According to r²SCAN, a Ga atom (bonded to 6 O; 3.75 Å from the defect) at an O vacancy holding one H (charge +1; as H on metal; the missing O was bonded to 3 In and 1 Ga; nearest metals Ga at 1.8 Å, In at 2.3 Å, In at 2.4 Å, Ga at 3.2 Å and In at 3.3 Å) in amorphous In-Ga-O with In:Ga = 1:1 (remark: not checked against measurements; a learned potential made the glass; without the cell's charged background, about 0.2 eV higher per unit of positive charge; with the core hole its sign may differ) has a Ga 1s binding energy shift without final-state effects, relative to the Ga average in the defect-free film of 0.13 eV and an initial-state gallium 1s core-electron binding energy minus that of the same atom without the defect of 0.00 eV.
According to B2GP-PLYP-D3(BJ)//ωB97X-D3(BJ), the gas-phase dissociative ionization e⁻ + Co(EtCp) → Co⁺ + EtCp + 2 e⁻ (remark: not checked against measurements) has a thermochemical onset at 0 K of 10.29 eV.
According to r2SCAN+rVV10, tetragonal (P42/nmc) ZrO2 with Yb on 12.5% of the cation sites and compensating vacancies on 3.12% of the O sites (stress-free, one quasi-random Zr28Yb4O62 cell) has an effective coordination number of Yb of 7.7, an average bond distance of Yb to its bonded neighbors of 2.301 Å, an effective coordination number of Zr of 6.8, an average bond distance of Zr to its bonded neighbors of 2.157 Å, an effective coordination number of O of 3.5 and an average bond distance of O to its bonded neighbors of 2.173 Å.
At the r2SCAN+rVV10 level, a ferroelectric Pca2_1 Hf₀.₅Zr₀.₅O₂(111) film sandwiched between Ru(0001) electrodes under short-circuit conditions (6 cation planes thick, ordered alloy, hcp Ru strained to fit the film, abrupt single-domain model, polarization counted from cubic fluorite, with W in place of all the outermost cations and 1 O added for each outermost cation at its top interface, polarized away from the top interface, at the interface that the polarization points toward) (remark: not checked against measurements; the film became distorted at an interface) shows a vertical distance between the outermost film cations and the electrode's surface plane of 2.80 Å, a first-layer buckling of the electrode of 0.16 Å, a total Bader charge in the interface-side half of the electrode slab of -0.76 e/nm², an average Bader charge of the film's outermost O atoms of -1.27 e and a largest outward offset of the film's O from its terminal cation layer of 0.79 Å.